compound  system  theory  remark  Ead (negative values indicate attraction to the surface) [eV]
HCl on non-crystalline SiO2 with 2.1 O–SiMe3 and 2.1 OH per nm²  undissociated, 0.69 molecules/nm²  rev-vdW-DF2//r²SCAN+rVV10  not checked against measurements; one small patch, and a learned potential made the glass; the surface is metastable, as it has a lower form  -0.39